First-principles data

compound; space group; method; shear modulus [GPa]; Young's modulus [GPa]; measured
AlN; Pm-3n; DFT-r2SCAN; 81; 211; AlN (P63mc): shear modulus = 137 GPa (ceramic, 298 K, hot-pressed), Young's modulus = 340 GPa (98% AlN ceramic)
Co2O5Te; #15; r²SCAN+rVV10; 47.5; 123; -
Mn4SiSe2; #139; DFT-r2SCAN; 17; 40; -
BiRuO3(OH)2; Cc; DFT-r2SCAN; 39; 98; -
Cr3MgTe6; #162; DFT-r2SCAN; 28; 70; -
LiNbMoB6; R3m; DFT-r2SCAN; 242; 555; -
AlBe2CN; #156; DFT-r2SCAN; 126; 317; -
W2BeN4; #160; DFT-r2SCAN; 184; 463; -
Ni5PtO8; Immm; r²SCAN+U; 78; 201; -
Ir24CoMn3; #166; DFT-r2SCAN; 202; 502; -
Ga2IrO6; C2; DFT-r2SCAN; 89; 232; -
MoP2S2; P63/mmc; r²SCAN+rVV10; 35; 85; -